crystal & symmetry & case & theory & remark & result \\
\hline
strontium pyrovanadate & C2/m, No. 12 & tungsten atom occupying a vanadium lattice site & hybrid DFT (HSE06) & - & transition level ε(0/+) measured from the VBM 3.59 eV; transition level ε(0/+) measured down from the CBM 1.31 eV \\
Ta2O5 & Cm & Sm on Ta's site, site 2a at 0.48 0 0.45 & r2SCAN with HSE06 band edges & 4f levels left out & transition level ε(-/2+) measured from the VBM 0.91 eV; transition level ε(-/2+) measured down from the CBM 3.72 eV; transition level ε(2-/-) measured from the VBM 1.04 eV; transition level ε(2-/-) measured down from the CBM 3.60 eV \\